At the r2SCAN level, tetragonal Sr₂CuMnO₃S [P4/nmm] shows a formation energy from the elements of -2.22 eV atom⁻¹. At the r2SCAN level, the (100) surface of Cu4O3 [I41/amd] (ending in half a plane of Cu over Cu2O3, from the bulk band edges) shows an ionization energy of 5.41 eV. At the r2SCAN+rVV10 with HSE06 band edges level, Sn_As in orthorhombic silicon diarsenide [Pbam] (4h site at (0.1, 0.61, 0.5)) shows a (0/−1) level relative to the valence band maximum of 0.54 eV and a (0/−1) level's depth below the conduction band minimum of 0.96 eV. According to r2SCAN+rVV10 with HSE06 band edges, Cr_Sr in rhombohedral ordered SrSe₀.₇₅S₀.₂₅ [R3̄m] (Wyckoff 6c, x = 0, y = 0, z = 0.13, in the chemical potential limit that most favors the defect) has a defect formation energy of the +1 charge state for EF at the valence band edge of 0.13 eV, a defect formation energy of the 0 charge state for EF at the valence band edge of 1.48 eV and a defect formation energy of the -1 charge state for EF at the valence band edge of 3.79 eV. According to RPA+ on r2SCAN's orbitals, diffusion of the Ca_Zn-V_Zn complex in wurtzite zinc oxide (doubly negative) (remark: this method missed its lab check) has a migration energy barrier Em within the (0 0 1) plane of 1.27 eV. At the r2SCAN with HSE06 band edges level, N on O's site in Ba2Nb2O7 [Cmc21] (site 4a at 0 0.15 0.98) shows a (+3/+2) level relative to the valence band maximum of 1.26 eV, a (+3/+2) level's depth below the conduction band minimum of 3.00 eV, a (0/−1) level relative to the valence band maximum of 1.91 eV and a (0/−1) level's depth below the conduction band minimum of 2.34 eV. According to CCSD(T) embedded in RPA+, Pd migration by the interstitial mechanism in GaN (wurtzite, charge +2, unpaired electrons: 2) (remark: If the spin changes on the way, to 0 unpaired electrons, the barrier in r2SCAN could be as low as 0.41 eV; If the spin changes on the way, to 0 unpaired electrons, the barrier in HSE06 could be as low as 0.44 eV; The program warned of embedding_open_shell_cut; this method missed its lab check) has a migration energy barrier Em within the (0 0 1) plane of 0.71 eV. According to r2SCAN with HSE06 band edges, F_O in monoclinic rubidium tantalate [C2/m] (Wyckoff position 4i (0.33, 0, 0.91), at the chemical potential limit that most favours the defect) (remark: further charges may be stable) has a defect formation energy of the +1 charge state for EF at the valence band edge of -3.51 eV and a defect formation energy of the 0 charge state for EF at the valence band edge of 0.86 eV. According to r2SCAN with HSE06 band edges, Zr on Y's site in Rb2TbYO4 [P-3m1] (remark: further charges may be stable) has an emission FWHM at 300 K for hole capture in charge state 0 of 0.65 eV. According to r2SCAN, the (V_Si + V_O) complex in low quartz (silica) (remark: v_O–v_Si(-4) may not be converged; v_Si(-4) may not be converged) has a binding energy Eb (positive = bound) for (V_O–V_Si)[−4] from V_O[0] + V_Si[−4] of 1.06 eV. At the DD-RSH-CAM level, O vacancy in KNaLaNbO5 [P4/nmm] (site 8j at 0.02 0.02 0.68) (remark: further charges may be stable) shows a (+2/+1) level relative to the valence band maximum of 4.79 eV, a (+2/+1) level's depth below the conduction band minimum of 1.97 eV, a (+1/0) level relative to the valence band maximum of 5.16 eV and a (+1/0) level's depth below the conduction band minimum of 1.60 eV. According to r2SCAN, a (011)-oriented orthorhombic ZnSiAsP surface [I2₁2₁2₁] (terminated by a half layer of As, with Zn beneath) has an energy of the lowest unoccupied surface state below the CBM of 0.37 eV and a mean of the two principal surface stresses (tension positive) of 2.6 N/m. At the r2SCAN level, V_O[0] in monoclinic monocalcium aluminate (CaAl₂O₄) [P2₁/m] (in the oxygen-rich limit, 2e position at fractional coordinates 0.14, 0.25, 0.07) shows an unrelaxed defect formation energy of 7.31 eV and a change in total magnetization of 0.0 μB. According to r2SCAN, a (101) slab of tetragonal SrNi₂Sn₂ intermetallic [P4/nmm] (terminated by a half layer of Sr, with NiSn beneath) has a mean of the two principal surface stresses (tension positive) of 1.0 N/m. At the r2SCAN level, a (201̄)-oriented monoclinic Sc₅SiO₅ surface [C2/m] (Sc-terminated, with O beneath) shows a vacuum work function of 4.11 eV. At the r2SCAN level, a (001) slab of tetragonal Y₅Rh₄Ir intermetallic [P4/mmm] (terminated by a half layer of Rh, with Y, Rh, Y, Rh, Y and Rh beneath) shows a vacuum work function of 3.60 eV. According to r2SCAN+rVV10, the (11-1) surface of USb2O6 [C2/m] (ending in 2 O over O) has a surface energy γ of 0.73 J m-2. According to r2SCAN with HSE06 band edges, S_N in orthorhombic Mg₂VN₃ (magnesium vanadium nitride) [Cmc2₁] (8b (0.15, 0.18, 0.58)) (remark: further charges may be stable) has an emission FWHM at 300 K for hole capture in charge state 0 of 0.46 eV. According to r2SCAN with HSE06 band edges, Al_Si in kesterite Ag₂ZnSiSe₄ (defect formation energy minimized over growth conditions) has a ΔHf (EF = E_VBM + Eg/2) of 0.10 eV. According to r2SCAN, La on Hf's site next to Si on Hf's site in HfZrO4 [Pc] (an ordered alloy) (remark: La_Hf–Si_Hf(-1) can rearrange into a lower defect) has a binding energy Eb (positive = bound) for (La_Hf–Si_Hf)[−1] from La_Hf[−1] + Si_Hf[0] of 0.68 eV. At the r2SCAN+rVV10 with HSE06 band edges level, Sn_In in hexagonal indium formate (C₃H₃InO₆) [P6₃] (in equilibrium with the competing phases the host would decompose into) shows a ΔHf (EF = E_VBM + Eg/2) of 1.36 eV. At the r2SCAN level, Co and Si on each other's sites in CsCl-type CoSi [Pm-3m] (charge: 0) shows an E_f (close antisite pair) of 2.49 eV. According to r2SCAN+rVV10, a substitutionally disordered alloy of CdS₀.₅₁₄Te₀.₄₈₆ [F4̄3m] has a formation energy from the elements of -0.63 eV atom⁻¹. At the r2SCAN+U level, a (001) slab of orthorhombic cobalt orthoborate (Co₃(BO₃)₂) [Pnnm] (Co-terminated, with 2 O beneath, from the bulk band edges) shows an ionization energy of 5.73 eV.